DFT results

AuSnIrS3 [Cmcm], (010) facet, Au-terminated, with Sn beneath; r²SCAN; outer atoms move out from slab middle (Au): -0.74 Å
Ba2TiS4 [Pnma], (001) facet, Ba-terminated, with 2 S beneath, from the bulk band edges; r²SCAN+rVV10; ionization potential: 4.85 eV
BaPdSi [P213], (111) surface, ending in Ba over Si; r²SCAN; work function: 3.11 eV
m-hafnium oxide, interstitial fluorine atom neighboring carbon replacing oxygen; PBE0 (remark: C_O–F_i(+3) can rearrange into a lower defect; C_O–F_i can rearrange into a lower defect; F_i can rearrange into a lower defect); binding energy (positive if they attract) (C_O(+4) + F_i(-1) → C_O–F_i(+3)): 2.42 eV